DFT results

Crystal & Space group & System & Theory & Remark & Result \\
\hline
ordered Hf$_{0.5}$Zr$_{0.5}$O$_{2}$ & Pc, #7 & point defect N$_{\mathrm{O}}$, 2Hf+2Zr-coordinated O site (mean 2.19 Å), net spin polarization 0 μB in the +7 charge state and 1 μB in the +6 charge state, +6 state taken in its metastable configuration & HISS & it has rearranged away from the named sites; one charge is never the lowest (negative U); an unsure charge correction; a lower structure may be missing; the host also self-traps holes; such barriers missed their lab check, and real ones can be far lower & E$_{b}$,p (classical, CC diagram, q = +6 before capture) 2.14 eV; nonradiative hole capture barrier in the Marcus approximation, charge state +6 before capture 2.13 eV \\
interstitial O at the Σ3 (112)[1-10] symmetric tilt grain boundary in rock-salt TiN & - & areal solute density 1/0.88 nm⁻² & RPBE & not checked against measurements & effect of solute on work of separation, per solute atom, Rice-Wang (positive = cohesion-enhancing, negative = embrittling), ground-state solute site on either fracture surface -1.96 eV \\
copper solute at the Σ5 (310)[001] coincidence-site-lattice symmetric tilt boundary in bcc tantalum & - & Ta substitutional site, 0.8 Å off the boundary plane, 1 solute/1.04 nm² & r²SCAN & this method missed its lab check & segregation energy from substitutional solution in bulk tantalum (negative when the solute is bound) -0.81 eV \\
adsorbate-free rutile-type TiO$_{2}$(110) & - & ordered monolayer of the thiol C6H6S (R-SH → RS* + H*, R = phenyl, H* on a surface anion) & BEEF-vdW on rev-vdW-DF2 geometries & this kind of calculation missed its lab check; sensitive to the slab's thickness; at one density or more, not every molecule is bonded to the surface; at one density or more, protons moved, so the layer isn't quite the equation's product & optimal packing density among 2.61, 3.49 and 5.23 (lowest energy per molecule) 2.61 molecules/nm² \\
Sb2Te3 & R-3m & tetradymite structure, in tension along [10-10], other stresses relaxed & r2SCAN+rVV10 & past the first instability in r2SCAN+rVV10 & true stress σ at a tensile strain of 20% 5.98 GPa; true stress σ at a tensile strain of 22.5% 6.34 GPa; true stress σ at a tensile strain of 23.5% 6.39 GPa; true stress σ at a tensile strain of 25% 6.31 GPa; true stress σ at a tensile strain of 27.5% 6.00 GPa \\
2H-MoS2 & P63/mmc & C on S's site next to P on S's site, 2H polytype, at the measured lattice, charge -1, atom: Mo with 1 C at 2.01 Å, 4 S at 2.38 to 2.39 Å and 1 P at 2.43 Å, 2.0 Å from the defect & PBEsol ΔSCF on r2SCAN geometries & such values missed their lab check, which had only other elements & ΔE$_{B}$(Mo 3d) relative to the perfect crystal -0.81 eV \\
reaction Rh(EtCp)(chd)* → Rh(cyclo[CH2CHCHCHCHCH])(EtCp)* + H* on Rh(211) & - & chd: 1,3-cyclohexadiene & harmonic transition-state theory on RPBE//rev-vdW-DF2 & an adsorbate's ring lies on the surface, and has nearly left its metal; further bonds break past the saddle & lg(k$_{fwd}$/s⁻¹) at 200 °C 8.0; lg(k$_{fwd}$/s⁻¹) at 300 °C 8.9; lg(k$_{fwd}$/s⁻¹) at 400 °C 9.6 \\
activated complex in the gas-phase abstraction reaction of Ga(C$_{2}$H$_{5}$)$_{3}$ with atomic fluorine that yields Ga(CH$_{3}$CH)(C$_{2}$H$_{5}$)$_{2}$ and HF & - & on the doublet potential energy surface & ωB97X-D3(BJ) & - & length of the breaking C–H bond 1.47 Å; C–H Mayer BO (bond being broken) 0.40; distance between the F and H atoms of the bond being made 1.13 Å; Mayer's bond order for the nascent fluorine-hydrogen bond 0.50 \\
CH$_{3}$N(CH$_{3}$)CH$_{2}$CHNCH$_{3}$* on Al-terminated NiAl(100) & - & - & optB88-vdW//rev-vdW-DF2 & the same calculation in rev-vdW-DF2 missed its lab check & binding energy to the surface (negative if bound) -3.56 eV; E$_{form}$ (ref. CH$_{4}$(g), NH$_{3}$(g), H$_{2}$(g)) 2.38 eV \\
the reaction HCOOH* → HCO* + OH* on Ir(211) precovered with 1.6 (MeCp) per nm² & - & 1.82 nm² cell & harmonic transition-state theory on optB88-vdW//rev-vdW-DF2 & the same calculation in rev-vdW-DF2 missed its lab check on clean surfaces' barriers; any barrier to entering the layer is left out & log10(s$_{r}$) at 300 °C, with s$_{r}$ the reactive sticking coefficient without blocking by the layer 0.0 \\
amorphous ternary oxide containing indium and gallium in a mole ratio of 1 to 5 & - & Ga atom (bonded to 5 O; 3.28 Å from the defect) at interstitial H (charge -1; as H on metal; nearest metals Ga at 1.5 Å, Ga at 2.3 Å, Ga at 2.9 Å, Ga at 3.3 Å and In at 3.4 Å) & r²SCAN & such values missed their lab check; a learned potential made the glass; usually not the lowest form at this charge & C_Q (e²qQ/h) of ⁷¹Ga -19.8 MHz; quadrupolar asymmetry 0.65 \\
α-gallium nitride & - & nearest-neighbor Cd$_{\mathrm{Ga}}$–Cd$_{\mathrm{Ga}}$ pair, charge -1, spin 1/2, about Cs symmetry, nucleus: Ga with 4 N at 1.92 to 1.96 Å, 4.59 Å from the atom with the most spin, mean of 2 alike & r2SCAN on HSE06 geometries & the isotropic part lacks core polarization; in a test radical the isotropic part was over 25% off the all-electron value & isotropic hyperfine parameter a(⁶⁹Ga) -22.6 MHz; Ga-69 dipolar hyperfine constant A$_{dip}$ (A∥ = A$_{iso}$ + 2A_dip) 0.81 MHz \\